| compound | case | theory | Bader charge of the reacting Zr atom at the transition state [e] | Bader charge of the reacting O atom at the transition state [e] | Bader charge of the reacting Nb atom at the transition state [e] | Bader charge of the reacting F atom at the transition state [e] |
|---|---|---|---|---|---|---|
| clean (-111) facet of m-ZrO2 | ligand transfer O* + NbF5 → O-NbF4* + F*, which hands F to a top Zr atom (originally bonded to 6 O), A = 1.33 nm² per surface cell | r²SCAN+rVV10 | 2.72 | -1.15 | 3.00 | -0.73 |